DFT results

AsGe3La2Pd4 (P4mm, No. 99), V_La[0] defect (next to 8 Ge and 8 Pd), 30-site supercell by r2SCAN → mean outward shift of the defect site's first shell of neighbours -0.006 Å, largest shift of a host atom 0.037 Å
Au3Ba2BiSn4 (P-4m2, No. 115), V_Ba[0] defect, 30-site supercell by r2SCAN → mean outward shift of the defect site's first shell of neighbours -0.214 Å
Mo5NbPt2 (P-4m2, No. 115), V_Nb[0] defect, 32-site supercell by r2SCAN → mean outward shift of the defect site's first shell of neighbours -0.069 Å, largest shift of a host atom 0.136 Å
As2Ga2In5Sb5 (R3m, No. 160), V_Sb[0] defect (site 1 of 5), 42-site supercell by r2SCAN → mean outward shift of the defect site's first shell of neighbours -0.349 Å, largest shift of a host atom 0.568 Å
iron platinum (FePt) (Pmma, No. 51), V_Fe[0] defect, 32-site supercell by r2SCAN → mean outward shift of the defect site's first shell of neighbours -0.023 Å, largest shift of a host atom 0.062 Å
CoCu7 (I4/mmm, No. 139), V_Cu[0] defect (site 3 of 3), 32-site supercell by PBEsol → mean outward shift of the defect site's first shell of neighbours -0.028 Å, largest shift of a host atom 0.039 Å
GeGa4Se7 (Pc), neutral Ga vacancy (site 1 of 4), 48-atom cell by r2SCAN → mean outward shift of the defect site's first shell of neighbours -0.230 Å, largest shift of a host atom 0.963 Å
ordered GaAs0.875Sb0.125 (Pm, No. 6), V_As[0] defect (site 4 of 7), 32-site supercell by r2SCAN → mean outward shift of the defect site's first shell of neighbours -0.239 Å, largest shift of a host atom 0.765 Å
As3In6P2Sb (P2/m, No. 10), V_P[0] defect, 24-site supercell by r2SCAN → mean outward shift of the defect site's first shell of neighbours 0.261 Å, largest shift of a host atom 0.320 Å
cubic potassium copper trifluoride, V_F[0] defect, 40-site supercell by r2SCAN → mean outward shift of the defect site's first shell of neighbours -0.077 Å, largest shift of a host atom 0.169 Å
Pt5Rh6Ta (Cmmm, No. 65), V_Pt[0] defect (site 2 of 3), 36-site supercell by r2SCAN → mean outward shift of the defect site's first shell of neighbours -0.050 Å, largest shift of a host atom 0.074 Å
As4La2MnPt3 (P-4m2, No. 115), V_As[0] defect (site 2 of 3), 30-site supercell by PBEsol (remark: not the ground state) → mean outward shift of the defect site's first shell of neighbours 0.005 Å, largest shift of a host atom 0.134 Å
Cd6HgTe7 (R3m, No. 160), V_Cd[0] defect (site 5 of 6), 42-site supercell by r2SCAN → mean outward shift of the defect site's first shell of neighbours -0.217 Å, largest shift of a host atom 0.259 Å
Br6Li3Lu (C2, No. 5), V_Lu[0] defect, 50-site supercell by r2SCAN → mean outward shift of the defect site's first shell of neighbours -0.218 Å, largest shift of a host atom 0.752 Å
ordered Hf0.5Zr1.5N (P-3m1, No. 164), V_N[0] defect (next to 6 Zr), 36-site supercell by r2SCAN → mean outward shift of the defect site's first shell of neighbours 0.064 Å, largest shift of a host atom 0.064 Å
PdCuAl2 (P4/mmm), neutral Pd vacancy, 32-atom cell by r2SCAN → mean outward shift of the defect site's first shell of neighbours -0.072 Å, largest shift of a host atom 0.074 Å
As4AuLa2Ni3 (P-4m2, No. 115), V_Au[0] defect, 40-site supercell by r2SCAN → mean outward shift of the defect site's first shell of neighbours -0.161 Å, largest shift of a host atom 0.163 Å
WMo3S2Te6 (Imm2), neutral Te-on-Mo antisite (next to 6 Te), 24-atom cell by r2SCAN+rVV10 → mean outward shift of the defect site's first shell of neighbours 0.342 Å, largest shift of a host atom 0.732 Å
Rb2S4Zn3 (Ibam, No. 72), V_Zn[0] defect (site 1 of 2), 36-site supercell by r2SCAN → mean outward shift of the defect site's first shell of neighbours -0.060 Å, largest shift of a host atom 0.227 Å
Ir7W (Fm-3m, No. 225), V_Ir[0] defect (next to 12 Ir), 32-site supercell by r2SCAN → mean outward shift of the defect site's first shell of neighbours -0.003 Å, largest shift of a host atom 0.004 Å
ZrMnZn4 (F-43m), neutral Mn vacancy, 24-atom cell by r2SCAN → mean outward shift of the defect site's first shell of neighbours -0.008 Å, largest shift of a host atom 0.140 Å
KNa2LaCl6 (R3), neutral La-on-Na antisite (site 1 of 2), 30-atom cell by r2SCAN → mean outward shift of the defect site's first shell of neighbours 0.068 Å, largest shift of a host atom 0.418 Å
ScGeSbSe4 (R3m), neutral Se vacancy (next to 3 Sc), 28-atom cell by r2SCAN+rVV10 → mean outward shift of the defect site's first shell of neighbours 0.013 Å, largest shift of a host atom 0.293 Å
AuCoO2 (R-3m, No. 166), V_Co[0] defect, 28-site supercell by r2SCAN → mean outward shift of the defect site's first shell of neighbours 0.144 Å, largest shift of a host atom 0.151 Å
IMnO6Rb (P312, No. 149), V_O[0] defect, 27-site supercell by r2SCAN → mean outward shift of the defect site's first shell of neighbours 0.038 Å, largest shift of a host atom 0.268 Å
ordered CaIn0.5Ga0.5N (P4mm, No. 99), Ga_N[0] defect (next to 1 Ga), 24-site supercell by r2SCAN → mean outward shift of the defect site's first shell of neighbours 0.507 Å, largest shift of a host atom 0.507 Å
InMg2Rh3 (Cmmm, No. 65), Mg_Rh[0] defect (next to 2 In and 6 Mg), 54-site supercell by r2SCAN → mean outward shift of the defect site's first shell of neighbours 0.129 Å, largest shift of a host atom 0.150 Å
AuLa2Rh3 (R-3m, No. 166), V_Au[0] defect, 24-site supercell by r2SCAN → mean outward shift of the defect site's first shell of neighbours -0.029 Å, largest shift of a host atom 0.105 Å
ordered Ge0.125Si0.875 (I-42m, No. 121), V_Si[0] defect (site 2 of 3), 32-site supercell by r2SCAN → mean outward shift of the defect site's first shell of neighbours -0.077 Å, largest shift of a host atom 0.107 Å
Bi5S7 (C2/m, No. 12), V_S[0] defect (site 3 of 4), 36-site supercell by r2SCAN → mean outward shift of the defect site's first shell of neighbours -0.267 Å, largest shift of a host atom 0.979 Å
C5MoTa2Zr2 (C2/m, No. 12), V_C[0] defect (next to 3 Mo and 3 Zr), 30-site supercell by r2SCAN → mean outward shift of the defect site's first shell of neighbours 0.152 Å, largest shift of a host atom 0.227 Å
δ-lithium metaaluminate, V_O[0] defect, 40-site supercell by r2SCAN → mean outward shift of the defect site's first shell of neighbours -0.012 Å, largest shift of a host atom 0.071 Å